Simulation summary

LaHfPO<sub>6</sub> [P312] by DFT-LDA → average electron effective mass 0.64 m_e
CsScZnF6 [P312] by r²SCAN → average electron effective mass 0.71 m_e
NaAlTe<sub>2</sub> [P-3m1] by r²SCAN → average electron effective mass 0.33 m_e
C<sub>20</sub>H<sub>17</sub>N<sub>3</sub>O<sub>3</sub> [P1], at 1.5 GPa by HSE06+D3(BJ) (remark: doubtful) → average electron effective mass 4.37 m_e
Y<sub>2</sub>S<sub>2</sub>Te [P-3m1] by r²SCAN → average electron effective mass 0.61 m_e
CsKPdSe2 [Imm2] by SCAN → average electron effective mass 0.73 m_e
CuGaSi2O6 [R3], +1% biaxial strain in the (0001) plane by DFT-LDA → average electron effective mass 0.38 m_e
LiAuH<sub>2</sub>S<sub>2</sub> [Pm], at 3 GPa by r²SCAN → average electron effective mass 0.26 m_e
W<sub>2</sub>Mo<sub>2</sub>Se<sub>3</sub>Te<sub>5</sub> [P3m1], -3% biaxial strain in the (0001) plane by rSCAN → average electron effective mass 0.47 m_e
RaCd<sub>2</sub>P<sub>2</sub> [P-3m1] by TM → average electron effective mass 0.09 m_e
C6H14N4O6 [P21/c] by rVV10 (remark: doubtful) → average electron effective mass 8.12 m_e
W<sub>4</sub>S<sub>3</sub>Se<sub>5</sub> [Pm], +1.6% biaxial strain in the (001) plane by MS2 → average electron effective mass 0.46 m_e